crystal	space group	functional	remark	ΔHf [eV per atom]	experiment
rhombohedral SrAl2ZrO6	R32, No. 155	MACE-MPA-0 (machine-learned potential)	-	-3.13	-
magnetite (iron(II,III) oxide)	-	PW91	doubtful: it includes the strain energy of another functional's geometry	-1.31	formation enthalpy -1118.4 kJ/mol (magnetite, 298.15 K)
LaYSc2O6	P4/mmm	GGA-PBEsol	doubtful: it includes the strain energy of another functional's geometry	-3.50	-
tetragonal TaSbS5	I4mm, No. 107	GGA-PBEsol	-	-0.15	-
orthorhombic Mn2PtNi5	Pmmm, No. 47	revPBE	doubtful: it includes the strain energy of another functional's geometry	-0.15	-
hexagonal Au3In	P-6m2, No. 187	r²SCAN	doubtful: it includes the strain energy of another functional's geometry	0.00	-
Ru2CoIrSi8	R3m	PET-OMat-S (machine-learned potential)	-	-0.37	-
hexagonal zinc silicon nitride (ZnSiN2)	P-6m2, No. 187	DFT-LDA	-	0.08	-
Tl2ClI	Amm2	DFT-LDA	-	-1.10	-
rhombohedral Cs2AgV3F12	R-3m, No. 166	PBE+U	-	-3.03	-
cubic iron monosilicide (FeSi)	Pm-3m, No. 221	GGA-PBE	-	-0.47	FeSi (P213): formation enthalpy -78.8 kJ/mol (298.15 K)
cubic Zr6Mn6CuZn16	Fm-3m, No. 225	GGA-PBE	-	-0.12	-